Calculated properties

According to HSE06 (partly with r2SCAN force constants) + T-matrix and Boltzmann transport, F in an interstitial position (Fᵢ) in 4H-SiC (4H polytype, charge -1, no free-carrier scattering, 1e20 defects/cm³) (remark: the same calculation in r2SCAN missed its lab check on dopants that give free carriers; the defect's scattering is probably a little low; from a small supercell, whose images affect the defect strongly) has a defect contribution to the mean phonon scattering rate at 2 THz of 0.13 ns⁻¹, a defect contribution to the mean phonon scattering rate at 3 THz of 0.64 ns⁻¹, a defect contribution to the mean phonon scattering rate at 4 THz of 2.0 ns⁻¹, a defect contribution to the mean phonon scattering rate at 6 THz of 12 ns⁻¹, a defect contribution to the mean phonon scattering rate at 8 THz of 45 ns⁻¹ and a defect contribution to the mean phonon scattering rate at 12 THz of 63 ns⁻¹.